the aqueous conversion of [Bi(C2O4)(H2O)6]⁺ (square antiprismatic, singlet, ligand bound by 2 carboxyl O) to [Bi(C2O4)(H2O)5]⁺ (pentagonal bipyramidal, singlet, ligand bound by 2 carboxyl O), balanced by liquid water; ligand, in any protonation state: oxalate
functional: PBE0-D3(BJ)/SMD//B3LYP-D4 with no outer waters
remark: not checked against measurements
standard-state Gibbs free energy change (25 °C): -4.8 kJ/mol

the aqueous conversion of [VO2(H3PO4)(H2O)3]⁺ (distorted octahedral, singlet, ligand bound by 1 phosphoryl O, protonated at phosphoryl O ×3) to [VO2(H3PO4)(H2O)2]⁺ (trigonal bipyramidal, singlet, ligand bound by 1 phosphoryl O, protonated at phosphoryl O ×3), balanced by liquid water; ligand, in any protonation state: phosphate
functional: LC-ωPBE-D3(BJ)/SMD//B3LYP-D4 with no outer waters
remark: not checked against measurements
standard-state Gibbs free energy change (25 °C): -0.8 kJ/mol

aqueous conversion of [Mn(OH)3(H2O)3] (octahedral, quintet) to [Mn(OH)3(H2O)2] (square pyramidal, quintet), balancing H2O in the liquid state
functional: ωB97M-V/SMD//B3LYP-D4 with 12 explicit outer waters and a learned potential's vibrations
remark: not checked against measurements; unsure by about 10 kJ/mol
standard-state Gibbs free energy change (25 °C): 1.0 kJ/mol

the aqueous conversion of [In(C8H5O4)(OH)(H2O)4]⁺ (octahedral, singlet, ligand bound by 1 carboxyl O, protonated at carboxyl O) to [In(C8H4O4)(H2O)5]⁺ (pentagonal bipyramidal, singlet, ligand bound by 2 carboxyl O), balanced by liquid water; ligand, in any protonation state: phthalate
functional: ωB97M-V/SMD//B3LYP-D4 with no outer waters
remark: not checked against measurements
standard-state Gibbs free energy change (25 °C): 4.1 kJ/mol

aqueous conversion of [Cu(CH3O3S)(H2O)3] (roughly tetrahedral, singlet, ligand bound by 1 sulfuryl O) to [Cu(CH3O3S)(H2O)2] (T-shaped, singlet, ligand bound by 1 sulfuryl O), balanced by liquid water; ligand, in any protonation state: methanesulfonate
functional: LC-ωPBE-D3(BJ)/SMD//B3LYP-D4 with no outer waters
remark: not checked against measurements
standard-state Gibbs free energy change (25 °C): -12.6 kJ/mol

aqueous conversion of [Ce(SO4)2(H2O)5] (distorted capped square antiprismatic, singlet, ligand bound by 4 sulfuryl O) to [Ce(SO4)2(H2O)6] (capped square antiprismatic, singlet, ligand bound by 3 sulfuryl O), balanced by liquid water; ligand, in any protonation state: sulfate
functional: PBE0-D3(BJ)/SMD//B3LYP-D4 with no outer waters
remark: not checked against measurements
standard-state Gibbs free energy change (25 °C): 4.6 kJ/mol

aqueous conversion of [MoO2(H2PO4)2(OH)(H2O)]⁻ (distorted octahedral, singlet, ligand bound by 2 phosphoryl O, protonated at phosphoryl O ×4) to [MoO2(HPO4)(H3PO4)(OH)]⁻ (octahedral, singlet, ligand bound by 3 phosphoryl O, protonated at phosphoryl O ×4), balanced by liquid water; ligand, in any protonation state: phosphate
functional: r²SCAN-D4/SMD//B3LYP-D4 with no outer waters
remark: not checked against measurements
standard-state Gibbs free energy change (25 °C): -6.0 kJ/mol

aqueous conversion of [Fe(C6H4O2)2(H2O)2]⁻ (distorted octahedral, sextet, ligand bound by 4 phenolic O) to [Fe(C6H4O2)2(H2O)]⁻ (trigonal bipyramidal, sextet, ligand bound by 4 phenolic O), balanced by liquid water; ligand, in any protonation state: catecholate
functional: ωB97M-V/SMD//B3LYP-D4 with no outer waters
remark: not checked against measurements
standard-state Gibbs free energy change (25 °C): 8.0 kJ/mol

aqueous conversion of [TiO(HPO4)(H2O)4] (distorted octahedral, singlet, ligand bound by 1 phosphoryl O, protonated at phosphoryl O) to [Ti(H2PO4)(OH)3(H2O)2] (octahedral, singlet, ligand bound by 1 phosphoryl O, protonated at phosphoryl O ×2), balanced by liquid water; ligand, in any protonation state: phosphate
functional: ωB97M-V/SMD//B3LYP-D4 with no outer waters
remark: not checked against measurements
standard-state Gibbs free energy change (25 °C): -3.3 kJ/mol

aqueous conversion of [Cu(C2H4NO2)(H2O)] (distorted T-shaped, singlet, ligand bound by 1 amine N and 1 carboxyl O) to [Cu(C2H4NO2)(H2O)2] (T-shaped, singlet, ligand bound by 1 amine N), balanced by liquid water; ligand, in any protonation state: glycinate
functional: PBE0-D3(BJ)/SMD//B3LYP-D4 with no outer waters
remark: not checked against measurements
standard-state Gibbs free energy change (25 °C): 14.7 kJ/mol

aqueous conversion of [ZnF2(H2O)4] (octahedral, singlet) to [ZnF2(H2O)2] (tetrahedral, singlet), balancing H2O in the liquid state
functional: r²SCAN-D4/SMD//B3LYP-D4 with no outer waters
remark: not checked against measurements
standard-state Gibbs free energy change (25 °C): 0.7 kJ/mol

the aqueous conversion of [Zn(C2H3N3)2(H2O)4]²⁺ (octahedral, singlet, ligand bound by 2 ring N, protonated at ring N ×2) to [Zn(C2H3N3)2(H2O)2]²⁺ (tetrahedral, singlet, ligand bound by 2 ring N, protonated at ring N ×2), balanced by liquid water; ligand, in any protonation state: 1,2,4-triazole
functional: PBE0-D3(BJ)/SMD//B3LYP-D4 with no outer waters
remark: not checked against measurements
standard-state Gibbs free energy change (25 °C): -8.4 kJ/mol

the aqueous conversion of [ZrF3(H2O)5]⁺ (distorted square antiprismatic, singlet) to [ZrF3(H2O)4]⁺ (capped trigonal prismatic, singlet), balanced by liquid water
functional: ωB97M-V/SMD//B3LYP-D4 with no outer waters
remark: not checked against measurements
standard-state Gibbs free energy change (25 °C): -7.9 kJ/mol

aqueous conversion of H2P2O7²⁻ (singlet, protonated at phosphoryl O ×2) to H2P2O7²⁻ (singlet, closed by a hydrogen bond from an acidic OH to another of its oxygens, protonated at phosphoryl O ×2), ligand, in any protonation state: pyrophosphate
functional: r²SCAN-D4/SMD//B3LYP-D4 with no outer waters
remark: not checked against measurements
standard-state Gibbs free energy change (25 °C): -15.2 kJ/mol

aqueous conversion of [In(SO4)(H2O)5]⁺ (octahedral, singlet, ligand bound by 1 sulfuryl O) to [In(SO4)(H2O)6]⁺ (pentagonal bipyramidal, singlet, ligand bound by 1 sulfuryl O), balanced by liquid water; ligand, in any protonation state: sulfate
functional: ωB97M-V/SMD//B3LYP-D4 with 12 explicit outer waters and a learned potential's vibrations
remark: not checked against measurements; unsure by about 10 kJ/mol
standard-state Gibbs free energy change (25 °C): 40.0 kJ/mol

aqueous conversion of [Ti(C6H7O7)(OH)(H2O)3]²⁺ (distorted octahedral, singlet, ligand bound by 1 alcohol O and 1 carboxyl O, protonated at carboxyl O ×3) to [Ti(C6H7O7)(OH)(H2O)4]²⁺ (octahedral, singlet, ligand bound by 1 alcohol O, protonated at carboxyl O ×3), balanced by liquid water; ligand, in any protonation state: citrate
functional: r²SCAN-D4/SMD//B3LYP-D4 with no outer waters
remark: not checked against measurements
standard-state Gibbs free energy change (25 °C): 32.7 kJ/mol

aqueous conversion of [Zn(C3H4N2)2(H2O)4]²⁺ (octahedral, singlet, ligand bound by 2 ring N, protonated at ring N ×2) to [Zn(C3H4N2)2(H2O)3]²⁺ (trigonal bipyramidal, singlet, ligand bound by 2 ring N, protonated at ring N ×2), balanced by liquid water; ligand, in any protonation state: imidazole
functional: PBE0-D3(BJ)/SMD//B3LYP-D4 with no outer waters
remark: not checked against measurements
standard-state Gibbs free energy change (25 °C): -7.9 kJ/mol

aqueous conversion of [MoO2F(OH)(H2O)2] (distorted octahedral, singlet) to [MoO2F(OH)] (tetrahedral, singlet), balancing H2O in the liquid state
functional: ωB97M-V/SMD//B3LYP-D4 with no outer waters
remark: not checked against measurements
standard-state Gibbs free energy change (25 °C): 7.9 kJ/mol

aqueous conversion of [SbF3(H2O)2] (roughly square pyramidal, singlet) to [SbF3] (trigonal pyramidal, singlet), balancing H2O in the liquid state
functional: ωB97M-V/SMD//B3LYP-D4 with no outer waters
remark: not checked against measurements
standard-state Gibbs free energy change (25 °C): -6.2 kJ/mol

aqueous conversion of [CdF(H2O)5]⁺ (octahedral, singlet) to [CdF(H2O)6]⁺ (pentagonal bipyramidal, singlet), balancing H2O in the liquid state
functional: ωB97M-V/SMD//B3LYP-D4 with no outer waters
remark: not checked against measurements
standard-state Gibbs free energy change (25 °C): 19.5 kJ/mol

aqueous conversion of [Ti(C5H7O2)(OH)3(H2O)] (distorted octahedral, singlet, ligand bound by 2 carbonyl O) to [Ti(C5H7O2)(OH)3] (trigonal bipyramidal, singlet, ligand bound by 2 carbonyl O), balanced by liquid water; ligand, in any protonation state: acetylacetonate
functional: PBE0-D3(BJ)/SMD//B3LYP-D4 with no outer waters
remark: not checked against measurements
standard-state Gibbs free energy change (25 °C): -0.1 kJ/mol

aqueous conversion of [Ti(C3H6NO2)(OH)3(H2O)] (distorted octahedral, singlet, ligand bound by 1 amine N and 1 carboxyl O) to [Ti(C3H6NO2)(OH)3] (trigonal bipyramidal, singlet, ligand bound by 1 amine N and 1 carboxyl O), balanced by liquid water; ligand, in any protonation state: L-alaninate
functional: r²SCAN-D4/SMD//B3LYP-D4 with no outer waters
remark: not checked against measurements
standard-state Gibbs free energy change (25 °C): 7.3 kJ/mol

aqueous conversion of [Sn(C2O4)(H2O)2] (distorted seesaw, singlet, ligand bound by 2 carboxyl O) to [Sn(C2O4)(H2O)] (trigonal pyramidal, singlet, ligand bound by 2 carboxyl O), balanced by liquid water; ligand, in any protonation state: oxalate
functional: PBE0-D3(BJ)/SMD//B3LYP-D4 with no outer waters
remark: not checked against measurements
standard-state Gibbs free energy change (25 °C): 3.0 kJ/mol

aqueous conversion of [Hf(HPO4)(OH)2(H2O)3] (pentagonal bipyramidal, singlet, ligand bound by 2 phosphoryl O, protonated at phosphoryl O) to [Hf(H2PO4)(OH)3(H2O)2] (octahedral, singlet, ligand bound by 1 phosphoryl O, protonated at phosphoryl O ×2), balanced by liquid water; ligand, in any protonation state: phosphate
functional: LC-ωPBE-D3(BJ)/SMD//B3LYP-D4 with no outer waters
remark: not checked against measurements
standard-state Gibbs free energy change (25 °C): -1.7 kJ/mol